At the PBEsol level, the band of the antisymmetric Mo-O stretch of O bonded to Mo (one mode per cell) at the reacting site after the step O-H* + MoO2Cl2 → O-MoO2Cl* + HCl on InGaZnO₄ (amorphous, surface OH: 6.9 nm⁻²) (cell area 1.2 nm²) (remark: one small patch, and a learned potential made the glass; the product may have lower forms) shows a mean bond length ⟨r⟩ of the stretching bonds of 1.714 Å.
According to r²SCAN+rVV10, the band of the O-H stretch of hydrogen-bonded OH bonded to Si (one mode per cell) at the reacting site after the step O-H* + HfCp2Cl2 → O-Hf(C5H5)2Cl* + HCl on hydroxylated α-cristobalite SiO₂(101) (single silanols, 4.9 OH/nm²) (cell area 1.6 nm²) (remark: the product may have lower forms) has a mean bond length ⟨r⟩ of the stretching bonds of 0.973 Å, a Cartesian interatomic force constant along the bond of 43.5 eV/Å² and a hydrogen-bonded H···Cl separation of 2.21 Å.
According to PBEsol, the band of the Al-N stretch of NH2 bonded to Al (4 modes per cell) at the reacting site after the step N-H* + N-Hf(NH2)3* → (N)2Hf(NH2)2* + NH3 (earlier: HfCl4 binds at N-H and loses Cl as HCl, then NH3 replaces the grafted group's Cl with NH2, releasing HCl (three times)) on AlN(10-10), with one NH2 on each top Al and one H on each top N (0.9 nm² cell) (remark: the product may have lower forms) has a mean bond length ⟨r⟩ of the stretching bonds of 1.831 Å.
According to r²SCAN+rVV10, the band of the symmetric La-O stretch of OH bonded to Hf and two La (mixed with the skeletal bend at Hf bonded to three Cl and three O; one mode per cell) at the reacting site after the step O-H* + HfCl4 → O-HfCl3* + HCl on hydroxylated hexagonal La₂O₃(0001) surface with 10.0 OH/nm² (cell area 1.2 nm²) (remark: one of several forms of this termination; the product may have lower forms) has a mean bond length ⟨r⟩ of the stretching bonds of 2.535 Å and a Cartesian interatomic force constant along the bond of 2.5 eV/Å².
According to r²SCAN+rVV10, the band of the antisymmetric C-H stretch of CH3 bonded to Si (6 modes per cell) at the reacting site after the step N-H* + SiMe3(NMe2) → N-SiMe3* + HNMe2 on GaN(10-10), with one NH2 on each top Ga and one H on each top N (1.0 nm² cell) (remark: the product may have lower forms) has a mean bond length ⟨r⟩ of the stretching bonds of 1.095 Å and a Cartesian interatomic force constant along the bond of 29.9 eV/Å².
At the rev-vdW-DF2 level, the band of the symmetric N-C stretch of CH3 bonded to N (the higher in wavenumber of 2 such; 3 modes per cell) at the reacting site after the step Hf(NMe2)4 → Hf(NMe2)3* + NMe2* on bare Ge(100), with buckled dimers (p(2×2)) (1.3 nm² cell) (remark: the product may have lower forms) shows a mean bond length ⟨r⟩ of the stretching bonds of 1.454 Å.
At the r²SCAN+rVV10 level, the band of the less bonded N-H stretch of hydrogen-bonded NH2 bonded to Hf and Si (one mode per cell) at the reacting site before the step N-HfCl2(NH2)* + NH3 → N-HfCl(NH2)2* + HCl (earlier: HfCl4 binds at N-H and loses Cl as HCl, then NH3 replaces the grafted group's Cl with NH2, releasing HCl) on β-Si₃N₄(0001) covered with NH₂ (6.0 nm⁻²) and NH (6.0 nm⁻²) (cell area 1.5 nm²) shows a mean bond length ⟨r⟩ of the stretching bonds of 1.015 Å, a Cartesian interatomic force constant along the bond of 40.2 eV/Å² and a hydrogen-bonded H···N separation of 2.25 Å.
According to r²SCAN+rVV10, the band of the Si-H stretch of SiH bonded to Ge and two Si (one mode per cell) beside the reacting site before the step B2H6(g) → BH3* + BH3(g) (at two bonded surface atoms (bare Ge and bare Ge)) on Si(110) surface with all other sites capped by H (cell area 1.3 nm²) has a mean bond length ⟨r⟩ of the stretching bonds of 1.497 Å and a Cartesian interatomic force constant along the bond of 15.6 eV/Å².
At the rev-vdW-DF2 level, the band of the Mo-F stretch of F bonded to Al and Mo (the 3rd highest in wavenumber of 3 such; one mode per cell) at the reacting site after the step MoF6 → MoF5* + F* on bare (111)-oriented Al (cell area 1.1 nm²) (remark: the product may have lower forms) shows a mean bond length ⟨r⟩ of the stretching bonds of 2.181 Å.
At the rev-vdW-DF2 level, the band of the antisymmetric Hf-N stretch of N bonded to two C and Hf (mixed with the rock of CH3 bonded to N; symmetric N-C stretch of CH3 bonded to N; 2 modes per cell) at the reacting site after the step Si-H* + Hf(NMe2)4 → Si-Hf(NMe2)3* + HNMe2 on 4H-SiC(0001):H (1 H per top Si) (cell area 1.0 nm²) (remark: the product may have lower forms) shows a mean bond length ⟨r⟩ of the stretching bonds of 2.030 Å.
According to rev-vdW-DF2, the band of the Si-O stretch of OH bonded to Si (mixed with the bend of OH bonded to Si; motion of the slab's own bonds; the higher in wavenumber of 2 such; 3 modes per cell) at the reacting site before the step O-H* + HfCl4 → O-HfCl3* + HCl on Si₀.₅Ge₀.₅(100) with OH bonded to each dimer's Si and H bonded to its Ge, alternating from side to side along the dimer row (cell area 1.2 nm²) (remark: one random arrangement of the alloy) has a mean bond length ⟨r⟩ of the stretching bonds of 1.677 Å.
According to rev-vdW-DF2, the band of the symmetric Ta-C stretch of CH bonded to two C and two Ta (the lower in wavenumber of 2 such; 2 modes per cell) at the reacting site after the step RuCp2 → Ru(C5H5)* + C5H5* on bare (110)-oriented Ta (cell area 1.2 nm²) (remark: the product may have lower forms) has a mean bond length ⟨r⟩ of the stretching bonds of 2.429 Å.
According to r²SCAN+rVV10, the band of the O-H stretch of hydrogen-bonded OH bonded to two Zr (3 modes per cell) at the reacting site before the step O-H* + MoO2Cl2 → O-MoO2Cl* + HCl on hydroxylated (001) face of monoclinic-phase ZrO₂ with bridge-bonded OH at an areal density of 7.5 nm⁻² (cell area 1.1 nm²) has a mean bond length ⟨r⟩ of the stretching bonds of 0.976 Å, a Cartesian interatomic force constant along the bond of 42.8 eV/Å² and a hydrogen-bonded H···O separation of 2.06 Å.
According to PBEsol, the band of the W-C stretch of CH bonded to two C and W (mixed with the skeletal bend at CH bonded to two C and W; skeletal bend at C bonded to two C, N and two W; the higher in wavenumber of 2 such; one mode per cell) at the reacting site after the step aniline → NHPh* + H* (aniline dissociates at a bond to H) on bare W(110) (1.1 nm² cell) (remark: the product may have lower forms) has a mean bond length ⟨r⟩ of the stretching bonds of 2.163 Å.
At the r²SCAN+rVV10 level, the band of the O-H stretch of hydrogen-bonded OH bonded to two Hf (2 modes per cell) at the reacting site before the step O-H* + Si2Cl6 → O-Si(SiCl3)Cl2* + HCl (SiCl3 = trichlorosilyl) on hydroxylated (-111) surface of monoclinic HfO₂ with 2.3 terminal OH/nm² and 2.3 bridging OH/nm² (cell area 1.3 nm²) shows a mean bond length ⟨r⟩ of the stretching bonds of 0.997 Å, a Cartesian interatomic force constant along the bond of 34.0 eV/Å² and a hydrogen-bonded H···O separation of 1.73 Å.
According to PBEsol, the band of the C-C stretch of CH bonded to two C and Ru (mixed with the skeletal bend at Ru bonded to two C and 9 Ru; the 2nd highest in wavenumber of 3 such; one mode per cell) at the reacting site before the step C5H5* → C5H4* + H* (earlier: Cp is adsorbed alone) on bare Ru(0001) (1.0 nm² cell) has a mean bond length ⟨r⟩ of the stretching bonds of 1.465 Å.
According to rev-vdW-DF2, the band of the antisymmetric Al-O stretch of O bonded to two Al and Hf (mixed with the skeletal bend at Al bonded to six O; antisymmetric Al-O stretch of OH bonded to two Al; one mode per cell) at the reacting site after the step O-H* + Hf(OMe)4 → O-Hf(OMe)3* + MeOH on hydroxyl-covered (0001) face of alpha-Al₂O₃ with 15.3 bridged OH groups/nm² (cell area 1.4 nm²) (remark: the product may have lower forms) has a mean bond length ⟨r⟩ of the stretching bonds of 1.844 Å.
According to PBEsol, the band of the antisymmetric N-H stretch of NH2 bonded to two Mo (2 modes per cell) at the reacting site after the step N2H4 → NH2* + NH2* (N2H4 dissociates at its N-N bond) on bare Mo(110) (1.1 nm² cell) (remark: the product may have lower forms) has a mean bond length ⟨r⟩ of the stretching bonds of 1.027 Å.
According to rev-vdW-DF2, the band of the Co-C stretch of CH bonded to two C and Co (mixed with the motion of the slab's own bonds; one mode per cell) at the reacting site after the step aniline → NHPh* + H* (aniline dissociates at a bond to H) on bare (0001)-oriented Co (cell area 0.8 nm²) (remark: the product may have lower forms) has a mean bond length ⟨r⟩ of the stretching bonds of 2.030 Å.
According to r²SCAN+rVV10, the band of the symmetric C-H stretch of CH3 bonded to Ir (one mode per cell) at the reacting site after the step SiMe3* → SiMe2* + Me* (earlier: SiMe3(NMe2) dissociates at its bond to NMe2) on bare (111)-oriented Ir (cell area 1.0 nm²) (remark: the product may have lower forms) has a mean bond length ⟨r⟩ of the stretching bonds of 1.093 Å and a Cartesian interatomic force constant along the bond of 30.1 eV/Å².
According to r²SCAN+rVV10, the band of the C-O stretch of CO bonded to three Rh (one mode per cell) at the reacting site after the step Ni(CO)4 → Ni(CO)3* + CO* on bare Rh(111) (1.0 nm² cell) (remark: the product may have lower forms) has a mean bond length ⟨r⟩ of the stretching bonds of 1.186 Å and a Cartesian interatomic force constant along the bond of 75.6 eV/Å².